{"compound": "Ru(0001)-(2×2) with 0.25 ML of O in hcp sites", "system": "F atom (bonded to 2 Ru of the surface) of reacted SF6 (split into F3S (with no bond to the surface) and 3 × F (on Ru)), surface concentration Γ = 0.99 nm⁻²", "method": "r²SCAN ΔSCF on r²SCAN+rVV10 geometries", "remark": "not checked against measurements; other products may be lower", "F 1s binding energy shift relative to F bonded to S in gas-phase SF6 (work function of the adsorbate-free surface added) [eV]": -6.75, "initial-state contribution to the fluorine 1s chemical shift from fluorine bonded to sulfur in SF6 vapour, corrected by adding the adsorbate-free substrate's work function [eV]": -2.25, "F 1s core-level shift minus its initial-state part, both relative to F bonded to S in gas-phase SF6 and with the adsorbate-free surface work function added [eV]": -4.50}
{"compound": "bare (001) surface of monoclinic HfO2", "system": "F atom (in F5W; bonded to W, and to 2 Hf of the surface) of reacted WF6 (split into F5OW (with O from the slab, on Hf) and F (on Hf)), surface concentration Γ = 0.95 nm⁻²", "method": "PBEsol ΔSCF on r²SCAN+rVV10 geometries", "remark": "not checked against measurements; the surface is metastable, as it has a lower form; other products may be lower", "F 1s binding energy shift relative to F bonded to W in gas-phase WF6 [eV]": -0.96}
{"compound": "SiO2(101) (α-cristobalite, 4.9 Si–CH3 nm⁻²)", "system": "F atom (bonded to Si of the surface) of reacted ClF3 (split into ClF (with no bond to the surface), CH3F (with CH3 from the slab, with no bond to the surface) and F (on Si)), surface concentration Γ = 0.61 nm⁻²", "method": "HSE06 ΔSCF on r²SCAN+rVV10 geometries", "remark": "not checked against measurements; other products may be lower", "ΔBE(F 1s) relative to the site-averaged value for F bonded to Cl in gas-phase ClF3 [eV]": -1.36}
{"compound": "hydroxylated α-Al2O3(0001), with 15.3 bridging OH per nm²", "system": "F atom (bonded to Mo) of intact adsorbed MoF6, coverage 0.73 per nm²", "method": "r²SCAN ΔSCF on r²SCAN+rVV10 geometries", "remark": "not checked against measurements; a bond of the surface opens; less sure, as electrons probably drifted into a level that the hole pulls down; a charge-transfer final state, so the main line may lie higher", "F 1s binding energy shift relative to F bonded to Mo in gas-phase MoF6 [eV]": -3.78, "final-state term of ΔBE(F 1s) vs. gas-phase MoF6 (reference F bonded to Mo) [eV]": -1.59}